Simulation summary

With ωB97M-V//ωB97X-D3(BJ), we obtain for the gas-phase dissociation CrO2HEt⁺ (rearranged) → CrO2H⁺ (rearranged) + C2H5 (remark: not checked against measurements; unsure, as CCSD(T) disagrees; the double hybrid and the other functionals disagree) a reaction energy for dissociation at 0 K of 2.54 eV.
Calculations on the gas-phase dissociation Hf(NMe2)⁺ → Hf⁺ + NMe2 with ωB97M-V//ωB97X-D3(BJ) (remark: not checked against measurements; spin-contaminated; an atom's spin-orbit lowering may be too small) yield a reaction energy for dissociation at 0 K of 4.43 eV.